Calculated properties

At the r2SCAN level, Fe2MnCsF9 (space group Cmmm, orthorhombic) shows a largest local moment of 3.93 μB, a magnetisation μ_0M of 0.30 T, a magnitude of the spin polarization at the Fermi level of 100 % and an energy of the lowest non-ferromagnetic order relative to the ferromagnetic state of -64 meV per magnetic atom.